First-principles data

| Crystal | Symmetry | Method | Result |
|---|---|---|---|
| ordered Ba₀.₅Sr₀.₅Al₂O₄ | Imm2 | r2SCAN meta-GGA | number of electrons in occupied 5p states per Ba atom 5.9; band center ε_5p − E_VBM of occupied Ba states -10.41 eV; number of electrons in occupied 3p states per Al atom 0.7; band center ε_3p − E_VBM of occupied Al states -2.83 eV; number of electrons in occupied 2p states per O atom 5.3; band center ε_2p − E_VBM of occupied O states -1.77 eV |
| C₃₄H₂₀N₂O₈ | P1̄ | r2SCAN+rVV10 | number of electrons in occupied 2p states per C atom 2.6; band center ε_2p − E_VBM of occupied C states -5.82 eV; number of electrons in occupied 1s states per H atom 0.6; band center ε_1s − E_VBM of occupied H states -6.72 eV; number of electrons in occupied 2p states per O atom 4.6; band center ε_2p − E_VBM of occupied O states -5.03 eV |